Calculations on Ba2CaRuFe2O9 (P-3m1) with SevenNet-0 (machine-learned potential) (remark: doubtful: the cell and its end members may not have kept one structure) yield an enthalpy of mixing ΔH_mix from the P-3m1 end members Ba3RuFe2O9 and Ca3RuFe2O9 of 9.939 meV/atom.